Computed values

Crystal; Space group; Case; Functional; Remark; Formation energy [eV]
ordered AgTe0.5S0.5; Pc; neutral vacant Ag site (next to 3 Ag, 1 S and 2 Te), 32-atom cell, chemical potentials of the pure elements; LDA; -; 0.2
ZnGaAlSe3Te; P1; neutral vacant Se site (site 1 of 3), 35-atom cell, chemical potentials of the pure elements; HSE06; doubtful: it includes the strain energy of another functional's geometry; 3.0
Ba2AgSbO6; I4/m; neutral vacant Sb site, 50-atom cell, chemical potentials of the pure elements; r2SCAN; -; 10.4
MnIn2SnO6; R-3; neutral Sn antisite on the In site, 30-atom cell, chemical potentials of the pure elements; vdW-DF2; "not the ground state; doubtful: it includes the strain energy of another functional's geometry"; 1.2
HgZn5S4Te2; R3; neutral vacant Zn site (site 1 of 3), 24-atom cell, chemical potentials of the pure elements; LDA; doubtful: it includes the strain energy of another functional's geometry; 2.8
SrB2MnO6; R-3; neutral Mn self-interstitial, 40-atom cell, chemical potentials of the pure elements; PBEsol; -; 2.7
Ba3ZrCr2O9; P-3m1; neutral vacant Ba site (site 1 of 2), 30-atom cell, chemical potentials of the pure elements; r2SCAN; doubtful; 8.2
V2Pt2SSe7; Pm; neutral vacant Se site (site 6 of 7), 24-atom cell, chemical potentials of the pure elements; PET-OMat-S (machine-learned potential); doubtful: it includes the strain energy of another functional's geometry; 0.7
Zn3STe2; P63mc; neutral H interstitial defect, 36-atom cell, chemical potentials of the pure elements; PBEsol; -; 1.3
Li2MgCdBi2; P-4m2; neutral Li self-interstitial, 24-atom cell, chemical potentials of the pure elements; PET-MAD-S 1.6 (machine-learned potential); -; -0.2
Ir3PtNi4Si8; Pm; neutral Ni self-interstitial, 32-atom cell, chemical potentials of the pure elements; optB88-vdW; doubtful: it includes the strain energy of another functional's geometry; 0.9
CSiO4; P21; neutral vacant O site (site 3 of 4), 24-atom cell, chemical potentials of the pure elements; MS2; doubtful: it includes the strain energy of another functional's geometry; 4.9
NbTeBr3; P2/c; neutral vacant Br site (site 1 of 3), 40-atom cell, chemical potentials of the pure elements; r2SCAN+D3(BJ); -; 2.7
RhCoAl2; Fm-3m; neutral vacant Rh site, 32-atom cell, chemical potentials of the pure elements; PBEsol; -; 2.1
SrPdF6; R-3; neutral Pd vacancy, 32-atom cell, from the pure elements; HSE06; -; 11.2
Sc8P3S4; C2/m; neutral vacant S site (site 3 of 3), 30-atom cell, chemical potentials of the pure elements; r2SCAN+rVV10; doubtful: it includes the strain energy of another functional's geometry; 4.9
Li2SnGeS4; Cm; neutral Sn self-interstitial, 32-atom cell, chemical potentials of the pure elements; rev-vdW-DF2; doubtful: it includes the strain energy of another functional's geometry; 2.3
YTaGe; I4/mmm; neutral vacant Ta site, 30-atom cell, chemical potentials of the pure elements; WC; doubtful: it includes the strain energy of another functional's geometry; 2.3
Ti5Si3N; P63/mcm; neutral N antisite on the Si site, 36-atom cell, chemical potentials of the pure elements; TM; doubtful: it includes the strain energy of another functional's geometry; 1.5
Hf5VC2N4; P3m1; neutral vacant C site (next to 3 Hf and 3 V), 48-atom cell, chemical potentials of the pure elements; r2SCAN; doubtful: the cells may be in different spin or electronic states, so their differences needn't come from the stated change; 1.0
SnSi6Ge7; Cm; neutral vacant Si site (site 4 of 6), 42-atom cell, chemical potentials of the pure elements; HSE06; doubtful: it includes the strain energy of another functional's geometry; 3.3
MgLa14Bi; P4/mmm; neutral Mg antisite on the La site (site 5 of 5), 32-atom cell, chemical potentials of the pure elements; PET-OMAD-S (machine-learned potential); -; -0.5
Hg3Se2Te; Pmm2; neutral vacant Se site (site 2 of 3), 24-atom cell, chemical potentials of the pure elements; HSE06; doubtful: it includes the strain energy of another functional's geometry; 1.4
SnGeSi2O8; P-4; neutral Sn vacancy, 48-atom cell, from the pure elements; r2SCAN+D3(BJ)-ATM; doubtful: it includes the strain energy of another functional's geometry; 9.7